{"compound": "a-InGaZnO4 (cooling rate 270 K/ps)", "system": "Zn atom (bonded to 5 O; 3.68 Å from the defect) at interstitial H (charge +1; as a hydroxyl; nearest metals Zn at 2.5 Å, Zn at 2.5 Å, In at 2.7 Å, Ga at 3.0 Å and Ga at 3.0 Å)", "method": "HSE06 on r²SCAN geometries", "remark": "such values missed their lab check; a learned potential made the glass", "⁶⁷Zn NQCC (C_Q) [MHz]": 21.4}